Computed values

compound	case	functional	remark	result
polar orthorhombic (Pca21) HfO2 with Sr on 6.25% of the cation sites and compensating vacancies on 3.12% of the O sites	(001) film at -2% biaxial strain, one quasi-random Hf30Sr2O62 cell, uniform polarization reversal with oxygen crossing the cation planes, through Pbcm	r²SCAN+rVV10	not checked against measurements	barrier height for polarization switching 126.6 meV per formula unit; energy of the switched state referenced to the as-built state, dopants staying on the same sites 0.0 meV per formula unit; ½ΔP on switching, c-axis component 61.7 μC/cm²
wurtzite ZnO co-doped with Na (16.7% of cation sites) and Ga (16.7% of cation sites)	stress-free, one quasi-random Zn32Na8Ga8O48 cell, lowest unconstrained path found for polarization reversal in 48 formula units	HSE06 on r²SCAN+rVV10 geometries	not checked against measurements	barrier height for polarization switching 39.1 meV per formula unit
polar orthorhombic (Pca21) HfO₂ with Sn on 6.25% of the cation sites	(111) film at -2% biaxial strain, one quasi-random Hf30Sn2O64 cell, uniform polarization reversal with oxygen crossing the cation planes, through Pbcm	DFT (r2SCAN)	not checked against measurements	barrier height for polarization switching 161.0 meV per formula unit; energy of the switched state referenced to the as-built state, dopants staying on the same sites -3.8 meV per formula unit; ½ΔP on switching, c-axis component 68.9 μC/cm²
polar orthorhombic (Pca21) Hf0.5Zr0.5O2 with Sr on 3.12% of the cation sites and compensating vacancies on 1.56% of the O sites	(001) film at +1% biaxial strain, one quasi-random Zr16Hf15SrO63 cell, uniform polarization reversal with oxygen crossing the cation planes, through Pbcm	DFT (LDA)	not checked against measurements	barrier height for polarization switching 145.2 meV per formula unit; energy of the switched state referenced to the as-built state, dopants staying on the same sites 0.5 meV per formula unit; ½ΔP on switching, c-axis component 65.4 μC/cm²
w-AlN with 6.25% Zr and 2.08% compensating vacancies on the cation sublattice	(0001) film at -2% biaxial strain, one quasi-random Al44Zr3N48 cell, lowest unconstrained path found for polarization reversal in 48 formula units	DFT (r2SCAN)	not checked against measurements	barrier height for polarization switching 74.5 meV per formula unit
polar o-ZrO₂ with 6.25% of the cations replaced by In and 1.56% of the O sites left vacant as compensation	(111) film at +2% biaxial strain, one quasi-random Zr30In2O63 cell, uniform polarization reversal through the tetragonal structure	r²SCAN+rVV10	not checked against measurements; probably an upper bound	barrier height for polarization switching 20.7 meV per formula unit
N/F anion-codoped Pca21 ZrO₂, N on 3.12% and F on 3.12% of the anion sublattice	stress-free, Zr32O60N2F2 cell, uniform polarization reversal through the tetragonal structure	r²SCAN+rVV10	not checked against measurements	barrier height for polarization switching 45.5 meV per formula unit; energy of the switched state referenced to the as-built state, dopants staying on the same sites 4.7 meV per formula unit; ½ΔP on switching, c-axis component 50.4 μC/cm²
wurtzite AlN carrying Si on the cation sublattice at 2.08% site occupancy and C on the anion sublattice at 2.08% site occupancy	stress-free, one quasi-random Al47SiCN47 cell, uniform polarization reversal through the layered hexagonal structure	HSE06 on r²SCAN+rVV10 geometries	not checked against measurements	barrier height for polarization switching 233.5 meV per formula unit
Ba- and Nb-codoped o-ZrO₂ (Pca2₁), Ba at 3.12% and Nb at 6.25% of the cation sublattice	stress-free, one quasi-random Zr29Nb2BaO64 cell, lowest unconstrained path found for polarization reversal in 32 formula units	HSE06 on r²SCAN+rVV10 geometries	not checked against measurements	barrier height for polarization switching 24.4 meV per formula unit
polar o-HfO₂ with 6.25% of the cations replaced by Y and 1.56% of the O sites left vacant as compensation	(111) film at -2% biaxial strain, one quasi-random Hf30Y2O63 cell, uniform polarization reversal with the polar and spacer layers swapping roles	DFT (LDA)	not checked against measurements	barrier height for polarization switching 54.3 meV per formula unit; energy of the switched state referenced to the as-built state, dopants staying on the same sites 19.8 meV per formula unit; ½ΔP on switching, c-axis component 55.6 μC/cm²
polar o-phase of Hf₀.₅Zr₀.₅O₂ (Pca2₁)	(011) film at +1% biaxial strain, one quasi-random Hf16Zr16O64 cell, uniform polarization reversal through the tetragonal structure	r²SCAN+rVV10	not checked against measurements	barrier height for polarization switching 64.7 meV per formula unit; ½ΔP on switching, c-axis component 51.2 μC/cm²; Ps (⊥ film plane) 35.8 μC/cm²
Si- and Sn-codoped o-ZrO₂ (Pca2₁), Si at 3.12% and Sn at 3.12% of the cation sublattice	stress-free, one quasi-random Zr30SiSnO64 cell, uniform polarization reversal with the polar and spacer layers swapping roles	HSE06 on r²SCAN+rVV10 geometries	not checked against measurements	barrier height for polarization switching 8.4 meV per formula unit
polar orthorhombic (Pca21) Hf0.5Zr0.5O2 with Mg on 6.25% of the cation sites and compensating vacancies on 3.12% of the O sites	(001) film at 0% biaxial strain, one quasi-random Hf15Zr15Mg2O62 cell, uniform polarization reversal with oxygen crossing the cation planes, through Pbcm	DFT (LDA)	not checked against measurements	barrier height for polarization switching 159.6 meV per formula unit; energy of the switched state referenced to the as-built state, dopants staying on the same sites 18.8 meV per formula unit; ½ΔP on switching, c-axis component 69.5 μC/cm²
polar o-Hf₀.₅Zr₀.₅O₂ co-doped with cation-site Al (3.12%) and anion-site H (1.56%)	stress-free, one quasi-random Zr16Hf15AlO63H cell, uniform polarization reversal with the polar and spacer layers swapping roles	DFT (PBEsol)	not checked against measurements; another path to the same state is lower	barrier height for polarization switching 100.6 meV per formula unit
Mg- and Ta-codoped o-ZrO₂ (Pca2₁), Mg at 6.25% and Ta at 12.5% of the cation sublattice	stress-free, one quasi-random Zr26Ta4Mg2O64 cell, uniform polarization reversal through the tetragonal structure	DFT (LDA)	not checked against measurements	barrier height for polarization switching 36.4 meV per formula unit; energy of the switched state referenced to the as-built state, dopants staying on the same sites -5.6 meV per formula unit; ½ΔP on switching, c-axis component 55.4 μC/cm²
polar orthorhombic (Pca21) Hf0.5Zr0.5O2 with La on 3.12% of the cation sites and F on 1.56% of the anion sites	stress-free, one quasi-random Zr16Hf15LaO63F cell, uniform polarization reversal with oxygen crossing the cation planes, through Pbcm	DFT (PBEsol)	not checked against measurements	barrier height for polarization switching 146.1 meV per formula unit; energy of the switched state referenced to the as-built state, dopants staying on the same sites 0.6 meV per formula unit; ½ΔP on switching, c-axis component 66.4 μC/cm²
wurtzite ZnS alloyed with Cd at 16.7% of the cation sites	stress-free, one quasi-random Zn40Cd8S48 cell, lowest unconstrained path found for polarization reversal in 48 formula units	DFT (r2SCAN)	not checked against measurements	barrier height for polarization switching 76.3 meV per formula unit
polar o-Hf₀.₇₅Zr₀.₂₅O₂ with 6.25% of the cations replaced by Al and 1.56% of the O sites left vacant as compensation	stress-free, one quasi-random Hf23Zr7Al2O63 cell, lowest unconstrained path found for polarization reversal in 32 formula units	DFT (PBEsol)	not checked against measurements	barrier height for polarization switching 31.3 meV per formula unit
polar o-Hf₀.₂₅Zr₀.₇₅O₂ with 3.12% of the cations replaced by Ca and 1.56% of the O sites left vacant as compensation	stress-free, one quasi-random Zr24Hf7CaO63 cell, uniform polarization reversal with oxygen crossing the cation planes, through Pbcm	DFT (PBEsol)	not checked against measurements	barrier height for polarization switching 142.4 meV per formula unit; energy of the switched state referenced to the as-built state, dopants staying on the same sites 0.1 meV per formula unit; ½ΔP on switching, c-axis component 65.4 μC/cm²
wurtzite GaN co-doped with Mg (4.17% of cation sites) and Ta (2.08% of cation sites)	stress-free, one quasi-random Ga45Mg2TaN48 cell, lowest unconstrained path found for polarization reversal in 48 formula units	DFT (r2SCAN)	not checked against measurements	barrier height for polarization switching 108.4 meV per formula unit
polar o-HfO₂ with 12.5% of the cations replaced by Y and 3.12% of the O sites left vacant as compensation	(111) film at 0% biaxial strain, one quasi-random Hf28Y4O62 cell, lowest unconstrained path found for polarization reversal in 32 formula units	r²SCAN+rVV10	not checked against measurements	barrier height for polarization switching 36.6 meV per formula unit
polar orthorhombic (Pca21) HfO2 with Gd on 6.25% of the cation sites and compensating vacancies on 1.56% of the O sites	(111) film at -2% biaxial strain, one quasi-random Hf30Gd2O63 cell, uniform polarization reversal with the polar and spacer layers swapping roles	DFT (r2SCAN)	not checked against measurements	barrier height for polarization switching 59.6 meV per formula unit; energy of the switched state referenced to the as-built state, dopants staying on the same sites 19.6 meV per formula unit; ½ΔP on switching, c-axis component 51.2 μC/cm²
wurtzite AlN with Mg and Hf substituting for 12.5% and 12.5% of all cations, respectively, and successively filling neighboring (0001) planes	stress-free, Al36Mg6Hf6N48 cell, lowest unconstrained path found for polarization reversal in 48 formula units	DFT (r2SCAN)	not checked against measurements	barrier height for polarization switching 78.0 meV per formula unit
polar o-Hf₀.₅Zr₀.₅O₂ with 3.12% of the cations replaced by Mg and 1.56% of the O sites left vacant as compensation	(001) film at +3% biaxial strain, one quasi-random Zr16Hf15MgO63 cell, uniform polarization reversal with the polar and spacer layers swapping roles	HSE06 on r²SCAN+rVV10 geometries	not checked against measurements; the path passes a structure below both polar states; may be too low, as this method's own top may lie elsewhere	barrier height for polarization switching 3.4 meV per formula unit
polar orthorhombic (Pca21) ZrO2 with Sr on 6.25% of the cation sites and compensating vacancies on 3.12% of the O sites	(111) film at 0% biaxial strain, one quasi-random Zr30Sr2O62 cell, lowest unconstrained path found for polarization reversal in 32 formula units	r²SCAN+rVV10	not checked against measurements	barrier height for polarization switching 23.4 meV per formula unit
polar orthorhombic (Pca21) HfO2 with Ca on 3.12% of the cation sites and Mo on 3.12% of the cation sites	stress-free, one quasi-random Hf30CaMoO64 cell, uniform polarization reversal through the tetragonal structure	HSE06 on r²SCAN+rVV10 geometries	not checked against measurements	barrier height for polarization switching 50.4 meV per formula unit
Y- and Ta-codoped o-HfO₂ (Pca2₁), Y at 6.25% and Ta at 6.25% of the cation sublattice	(001) film at -2% biaxial strain, one quasi-random Hf28Y2Ta2O64 cell, lowest unconstrained path found for polarization reversal in 32 formula units	DFT (r2SCAN)	not checked against measurements; the path passes a structure below both polar states	barrier height for polarization switching 33.4 meV per formula unit
polar o-HfO₂ co-doped with cation-site Gd (12.5%) and anion-site F (6.25%)	stress-free, one quasi-random Hf28Gd4O60F4 cell, lowest unconstrained path found for polarization reversal in 32 formula units	DFT (r2SCAN)	not checked against measurements	barrier height for polarization switching 62.9 meV per formula unit
w-Zn₀.₆₇Mg₀.₃₃O with 8.33% Ga and 4.17% compensating vacancies on the cation sublattice	stress-free, one quasi-random Zn26Mg16Ga4O48 cell, lowest unconstrained path found for polarization reversal in 48 formula units	r²SCAN+rVV10	not checked against measurements	barrier height for polarization switching 18.4 meV per formula unit
polar o-ZrO₂ with 6.25% of the cations replaced by La and 1.56% of the O sites left vacant as compensation	(111) film at -2% biaxial strain, one quasi-random Zr30La2O63 cell, lowest unconstrained path found for polarization reversal in 32 formula units	DFT (PBEsol)	not checked against measurements	barrier height for polarization switching 26.1 meV per formula unit
polar orthorhombic (Pca21) HfO2 with In on 6.25% of the cation sites and compensating vacancies on 1.56% of the O sites	(111) film at -2% biaxial strain, one quasi-random Hf30In2O63 cell, lowest unconstrained path found for polarization reversal in 32 formula units	DFT (r2SCAN)	not checked against measurements	barrier height for polarization switching 31.8 meV per formula unit
wurtzite GaN with Zn on 16.7% of the cation sites and Zr on 16.7% of the cation sites	(0001) film at +2% biaxial strain, one quasi-random Ga32Zn8Zr8N48 cell, lowest unconstrained path found for polarization reversal in 48 formula units	HSE06 on r²SCAN+rVV10 geometries	not checked against measurements	barrier height for polarization switching 77.1 meV per formula unit